Compound & Method & Remark & Result \\
\hline
As-S-Ge glass (35 at.% S and 26 at.% Ge, balance As) & r2SCAN+rVV10 & a learned potential made the glass & specific heat capacity in the harmonic approximation at 100 K 0.244 J g⁻¹ K⁻¹; specific heat capacity in the harmonic approximation at 150 K 0.312 J g⁻¹ K⁻¹; specific heat capacity in the harmonic approximation at 200 K 0.350 J g⁻¹ K⁻¹; specific heat capacity in the harmonic approximation at 250 K 0.372 J g⁻¹ K⁻¹; specific heat capacity in the harmonic approximation at 300 K 0.385 J g⁻¹ K⁻¹; specific heat capacity in the harmonic approximation at 400 K 0.400 J g⁻¹ K⁻¹ \\
Ti-Ni-Fe glass (32 at.% Ni and 12 at.% Fe, balance Ti) & r2SCAN & a learned potential made the glass & specific heat capacity in the harmonic approximation at 100 K 0.276 J g⁻¹ K⁻¹; specific heat capacity in the harmonic approximation at 150 K 0.364 J g⁻¹ K⁻¹; specific heat capacity in the harmonic approximation at 200 K 0.407 J g⁻¹ K⁻¹; specific heat capacity in the harmonic approximation at 250 K 0.430 J g⁻¹ K⁻¹; specific heat capacity in the harmonic approximation at 300 K 0.444 J g⁻¹ K⁻¹; specific heat capacity in the harmonic approximation at 400 K 0.458 J g⁻¹ K⁻¹ \\
aluminum magnesium hafnium oxide glass (Mg/(Al+Mg+Hf) = 0.24, Hf/(Al+Mg+Hf) = 0.06) & r2SCAN+rVV10 & a learned potential made the glass & specific heat capacity in the harmonic approximation at 100 K 0.211 J g⁻¹ K⁻¹; specific heat capacity in the harmonic approximation at 150 K 0.365 J g⁻¹ K⁻¹; specific heat capacity in the harmonic approximation at 200 K 0.500 J g⁻¹ K⁻¹; specific heat capacity in the harmonic approximation at 250 K 0.608 J g⁻¹ K⁻¹; specific heat capacity in the harmonic approximation at 300 K 0.693 J g⁻¹ K⁻¹; specific heat capacity in the harmonic approximation at 400 K 0.808 J g⁻¹ K⁻¹ \\
SiN$_{0.493}$ glass (2.327 g/cc) & r2SCAN+rVV10 & a learned potential made the glass & specific heat capacity in the harmonic approximation at 500 K 0.907 J g⁻¹ K⁻¹; specific heat capacity in the harmonic approximation at 600 K 0.949 J g⁻¹ K⁻¹ \\
amorphous Al65La35 oxide & r2SCAN+rVV10 & a learned potential made the glass & specific heat capacity in the harmonic approximation at 500 K 0.600 J g⁻¹ K⁻¹; specific heat capacity in the harmonic approximation at 600 K 0.625 J g⁻¹ K⁻¹ \\
indium zinc hafnium oxide glass (Zn/(In+Zn+Hf) = 0.34, Hf/(In+Zn+Hf) = 0.28) & r2SCAN+rVV10 & a learned potential made the glass & specific heat capacity in the harmonic approximation at 100 K 0.162 J g⁻¹ K⁻¹; specific heat capacity in the harmonic approximation at 150 K 0.232 J g⁻¹ K⁻¹; specific heat capacity in the harmonic approximation at 200 K 0.285 J g⁻¹ K⁻¹; specific heat capacity in the harmonic approximation at 250 K 0.323 J g⁻¹ K⁻¹; specific heat capacity in the harmonic approximation at 300 K 0.350 J g⁻¹ K⁻¹; specific heat capacity in the harmonic approximation at 400 K 0.384 J g⁻¹ K⁻¹ \\
amorphous C54H26Si20 at 1.998 g/cm³ & r2SCAN+rVV10 & a learned potential made the glass & specific heat capacity in the harmonic approximation at 500 K 1.28 J g⁻¹ K⁻¹; specific heat capacity in the harmonic approximation at 600 K 1.41 J g⁻¹ K⁻¹ \\
Si$_{0.467}$N$_{0.533}$:H glass (25 at.% H, 2.062 g/cc) & r2SCAN+rVV10 & a learned potential made the glass & specific heat capacity in the harmonic approximation at 500 K 1.12 J g⁻¹ K⁻¹; specific heat capacity in the harmonic approximation at 600 K 1.22 J g⁻¹ K⁻¹ \\
Te-S-Ge glass (32 at.% S and 24 at.% Ge, balance Te) & r2SCAN+rVV10 & a learned potential made the glass; the alloy has partly unmixed & specific heat capacity in the harmonic approximation at 100 K 0.198 J g⁻¹ K⁻¹; specific heat capacity in the harmonic approximation at 150 K 0.236 J g⁻¹ K⁻¹; specific heat capacity in the harmonic approximation at 200 K 0.257 J g⁻¹ K⁻¹; specific heat capacity in the harmonic approximation at 250 K 0.269 J g⁻¹ K⁻¹; specific heat capacity in the harmonic approximation at 300 K 0.277 J g⁻¹ K⁻¹; specific heat capacity in the harmonic approximation at 400 K 0.285 J g⁻¹ K⁻¹ \\
tin aluminum oxide glass (Sn$_{0.79}$Al$_{0.21}$O$_{1.895}$) & r2SCAN+rVV10 & a learned potential made the glass & specific heat capacity in the harmonic approximation at 100 K 0.158 J g⁻¹ K⁻¹; specific heat capacity in the harmonic approximation at 150 K 0.244 J g⁻¹ K⁻¹; specific heat capacity in the harmonic approximation at 200 K 0.313 J g⁻¹ K⁻¹; specific heat capacity in the harmonic approximation at 250 K 0.367 J g⁻¹ K⁻¹; specific heat capacity in the harmonic approximation at 300 K 0.407 J g⁻¹ K⁻¹; specific heat capacity in the harmonic approximation at 400 K 0.459 J g⁻¹ K⁻¹ \\
amorphous Sn51Al30Ga19 oxide & r2SCAN+rVV10 & a learned potential made the glass & specific heat capacity in the harmonic approximation at 100 K 0.168 J g⁻¹ K⁻¹; specific heat capacity in the harmonic approximation at 150 K 0.264 J g⁻¹ K⁻¹; specific heat capacity in the harmonic approximation at 200 K 0.342 J g⁻¹ K⁻¹; specific heat capacity in the harmonic approximation at 250 K 0.403 J g⁻¹ K⁻¹; specific heat capacity in the harmonic approximation at 300 K 0.450 J g⁻¹ K⁻¹; specific heat capacity in the harmonic approximation at 400 K 0.510 J g⁻¹ K⁻¹ \\
amorphous Al60Si32B8 oxynitride with 50% N & r2SCAN+rVV10 & a learned potential made the glass & specific heat capacity in the harmonic approximation at 500 K 1.01 J g⁻¹ K⁻¹; specific heat capacity in the harmonic approximation at 600 K 1.07 J g⁻¹ K⁻¹ \\
silicon calcium oxide glass (Si$_{0.83}$Ca$_{0.17}$O$_{1.83}$) & r2SCAN+rVV10 & a learned potential made the glass & specific heat capacity in the harmonic approximation at 500 K 0.947 J g⁻¹ K⁻¹; specific heat capacity in the harmonic approximation at 600 K 1.01 J g⁻¹ K⁻¹ \\
Si$_{27.2}$O$_{60.5}$Na$_{12.3}$ glass & r2SCAN+rVV10 & a learned potential made the glass & specific heat capacity in the harmonic approximation at 500 K 1.00 J g⁻¹ K⁻¹; specific heat capacity in the harmonic approximation at 600 K 1.06 J g⁻¹ K⁻¹ \\
silicon zirconium tellurium oxide glass (Si$_{0.35}$Zr$_{0.15}$Te$_{0.5}$O$_{2}$) & r2SCAN+rVV10 & a learned potential made the glass & specific heat capacity in the harmonic approximation at 100 K 0.197 J g⁻¹ K⁻¹; specific heat capacity in the harmonic approximation at 150 K 0.284 J g⁻¹ K⁻¹; specific heat capacity in the harmonic approximation at 200 K 0.352 J g⁻¹ K⁻¹; specific heat capacity in the harmonic approximation at 250 K 0.405 J g⁻¹ K⁻¹; specific heat capacity in the harmonic approximation at 300 K 0.446 J g⁻¹ K⁻¹; specific heat capacity in the harmonic approximation at 400 K 0.503 J g⁻¹ K⁻¹ \\
Se-Ge-Te-Sb glass (30 at.% Ge, 18 at.% Te and 15 at.% Sb, balance Se) & r2SCAN+rVV10 & a learned potential made the glass & specific heat capacity in the harmonic approximation at 500 K 0.267 J g⁻¹ K⁻¹; specific heat capacity in the harmonic approximation at 600 K 0.268 J g⁻¹ K⁻¹ \\
Se-Ge-Si glass (37 at.% Ge and 18 at.% Si, balance Se) & r2SCAN+rVV10 & a learned potential made the glass & specific heat capacity in the harmonic approximation at 100 K 0.225 J g⁻¹ K⁻¹; specific heat capacity in the harmonic approximation at 150 K 0.279 J g⁻¹ K⁻¹; specific heat capacity in the harmonic approximation at 200 K 0.310 J g⁻¹ K⁻¹; specific heat capacity in the harmonic approximation at 250 K 0.328 J g⁻¹ K⁻¹; specific heat capacity in the harmonic approximation at 300 K 0.339 J g⁻¹ K⁻¹; specific heat capacity in the harmonic approximation at 400 K 0.352 J g⁻¹ K⁻¹ \\
amorphous Ni81Zr19 & r2SCAN & a learned potential made the glass & specific heat capacity in the harmonic approximation at 100 K 0.229 J g⁻¹ K⁻¹; specific heat capacity in the harmonic approximation at 150 K 0.297 J g⁻¹ K⁻¹; specific heat capacity in the harmonic approximation at 200 K 0.330 J g⁻¹ K⁻¹; specific heat capacity in the harmonic approximation at 250 K 0.348 J g⁻¹ K⁻¹; specific heat capacity in the harmonic approximation at 300 K 0.358 J g⁻¹ K⁻¹; specific heat capacity in the harmonic approximation at 400 K 0.369 J g⁻¹ K⁻¹ \\
HfLaSiON glass (27.4 at.% Hf, 9 at.% La, 2.7 at.% Si, 34.7 at.% O and 26.1 at.% N) & r2SCAN+rVV10 & a learned potential made the glass & specific heat capacity in the harmonic approximation at 100 K 0.122 J g⁻¹ K⁻¹; specific heat capacity in the harmonic approximation at 150 K 0.173 J g⁻¹ K⁻¹; specific heat capacity in the harmonic approximation at 200 K 0.214 J g⁻¹ K⁻¹; specific heat capacity in the harmonic approximation at 250 K 0.244 J g⁻¹ K⁻¹; specific heat capacity in the harmonic approximation at 300 K 0.266 J g⁻¹ K⁻¹; specific heat capacity in the harmonic approximation at 400 K 0.295 J g⁻¹ K⁻¹ \\
Te-Se-Ge-Sn glass (35 at.% Se, 21 at.% Ge and 6 at.% Sn, balance Te) & r2SCAN+rVV10 & a learned potential made the glass & specific heat capacity in the harmonic approximation at 500 K 0.249 J g⁻¹ K⁻¹; specific heat capacity in the harmonic approximation at 600 K 0.250 J g⁻¹ K⁻¹ \\
titanium germanium oxide glass (Ti$_{0.67}$Ge$_{0.33}$O$_{2}$) & r2SCAN+rVV10 & a learned potential made the glass & specific heat capacity in the harmonic approximation at 500 K 0.737 J g⁻¹ K⁻¹; specific heat capacity in the harmonic approximation at 600 K 0.768 J g⁻¹ K⁻¹ \\
silicon calcium oxide glass (Ca/(Si+Ca) = 0.37) & r2SCAN+rVV10 & a learned potential made the glass & specific heat capacity in the harmonic approximation at 100 K 0.288 J g⁻¹ K⁻¹; specific heat capacity in the harmonic approximation at 150 K 0.440 J g⁻¹ K⁻¹; specific heat capacity in the harmonic approximation at 200 K 0.560 J g⁻¹ K⁻¹; specific heat capacity in the harmonic approximation at 250 K 0.655 J g⁻¹ K⁻¹; specific heat capacity in the harmonic approximation at 300 K 0.732 J g⁻¹ K⁻¹; specific heat capacity in the harmonic approximation at 400 K 0.846 J g⁻¹ K⁻¹ \\
Si-Ti-O glass (cation ratio Si:Ti = 92:8) & r2SCAN+rVV10 & a learned potential made the glass & specific heat capacity in the harmonic approximation at 500 K 0.952 J g⁻¹ K⁻¹; specific heat capacity in the harmonic approximation at 600 K 1.02 J g⁻¹ K⁻¹ \\
Sb-Se-Te-Ge glass (27 at.% Se, 25 at.% Te and 13 at.% Ge, balance Sb) & r2SCAN+rVV10 & a learned potential made the glass & specific heat capacity in the harmonic approximation at 500 K 0.234 J g⁻¹ K⁻¹; specific heat capacity in the harmonic approximation at 600 K 0.235 J g⁻¹ K⁻¹ \\
SiBON glass (29 at.% Si, 11.3 at.% B, 29.3 at.% O and 30.5 at.% N) & r2SCAN+rVV10 & a learned potential made the glass & specific heat capacity in the harmonic approximation at 100 K 0.214 J g⁻¹ K⁻¹; specific heat capacity in the harmonic approximation at 150 K 0.369 J g⁻¹ K⁻¹; specific heat capacity in the harmonic approximation at 200 K 0.510 J g⁻¹ K⁻¹; specific heat capacity in the harmonic approximation at 250 K 0.634 J g⁻¹ K⁻¹; specific heat capacity in the harmonic approximation at 300 K 0.741 J g⁻¹ K⁻¹; specific heat capacity in the harmonic approximation at 400 K 0.907 J g⁻¹ K⁻¹ \\
tantalum titanium zirconium oxide glass (Ti/(Ta+Ti+Zr) = 0.19, Zr/(Ta+Ti+Zr) = 0.08) & r2SCAN+rVV10 & a learned potential made the glass & specific heat capacity in the harmonic approximation at 100 K 0.138 J g⁻¹ K⁻¹; specific heat capacity in the harmonic approximation at 150 K 0.206 J g⁻¹ K⁻¹; specific heat capacity in the harmonic approximation at 200 K 0.259 J g⁻¹ K⁻¹; specific heat capacity in the harmonic approximation at 250 K 0.300 J g⁻¹ K⁻¹; specific heat capacity in the harmonic approximation at 300 K 0.331 J g⁻¹ K⁻¹; specific heat capacity in the harmonic approximation at 400 K 0.371 J g⁻¹ K⁻¹ \\
Sb-S-Te-Se glass (24 at.% S, 24 at.% Te and 14 at.% Se, balance Sb) & r2SCAN+rVV10 & a learned potential made the glass & specific heat capacity in the harmonic approximation at 100 K 0.194 J g⁻¹ K⁻¹; specific heat capacity in the harmonic approximation at 150 K 0.224 J g⁻¹ K⁻¹; specific heat capacity in the harmonic approximation at 200 K 0.238 J g⁻¹ K⁻¹; specific heat capacity in the harmonic approximation at 250 K 0.245 J g⁻¹ K⁻¹; specific heat capacity in the harmonic approximation at 300 K 0.250 J g⁻¹ K⁻¹; specific heat capacity in the harmonic approximation at 400 K 0.254 J g⁻¹ K⁻¹ \\
aluminum bismuth oxide glass (Al$_{0.57}$Bi$_{0.43}$O$_{1.5}$) & r2SCAN+rVV10 & a learned potential made the glass & specific heat capacity in the harmonic approximation at 100 K 0.154 J g⁻¹ K⁻¹; specific heat capacity in the harmonic approximation at 150 K 0.222 J g⁻¹ K⁻¹; specific heat capacity in the harmonic approximation at 200 K 0.277 J g⁻¹ K⁻¹; specific heat capacity in the harmonic approximation at 250 K 0.320 J g⁻¹ K⁻¹; specific heat capacity in the harmonic approximation at 300 K 0.353 J g⁻¹ K⁻¹; specific heat capacity in the harmonic approximation at 400 K 0.397 J g⁻¹ K⁻¹ \\
Fe-B-W glass (15 at.% B and 11 at.% W, balance Fe) & r2SCAN & a learned potential made the glass & specific heat capacity in the harmonic approximation at 100 K 0.189 J g⁻¹ K⁻¹; specific heat capacity in the harmonic approximation at 150 K 0.262 J g⁻¹ K⁻¹; specific heat capacity in the harmonic approximation at 200 K 0.303 J g⁻¹ K⁻¹; specific heat capacity in the harmonic approximation at 250 K 0.328 J g⁻¹ K⁻¹; specific heat capacity in the harmonic approximation at 300 K 0.345 J g⁻¹ K⁻¹; specific heat capacity in the harmonic approximation at 400 K 0.363 J g⁻¹ K⁻¹ \\
HfAlON glass (20.4 at.% Hf, 19.6 at.% Al, 39.6 at.% O and 20.4 at.% N) & r2SCAN+rVV10 & a learned potential made the glass & specific heat capacity in the harmonic approximation at 100 K 0.127 J g⁻¹ K⁻¹; specific heat capacity in the harmonic approximation at 150 K 0.199 J g⁻¹ K⁻¹; specific heat capacity in the harmonic approximation at 200 K 0.259 J g⁻¹ K⁻¹; specific heat capacity in the harmonic approximation at 250 K 0.308 J g⁻¹ K⁻¹; specific heat capacity in the harmonic approximation at 300 K 0.345 J g⁻¹ K⁻¹; specific heat capacity in the harmonic approximation at 400 K 0.395 J g⁻¹ K⁻¹ \\
amorphous Fe77B14P9 & r2SCAN & a learned potential made the glass & specific heat capacity in the harmonic approximation at 500 K 0.497 J g⁻¹ K⁻¹; specific heat capacity in the harmonic approximation at 600 K 0.505 J g⁻¹ K⁻¹ \\
niobium tellurium oxide glass (Te/(Nb+Te) = 0.29) & r2SCAN+rVV10 & a learned potential made the glass & specific heat capacity in the harmonic approximation at 500 K 0.527 J g⁻¹ K⁻¹; specific heat capacity in the harmonic approximation at 600 K 0.546 J g⁻¹ K⁻¹ \\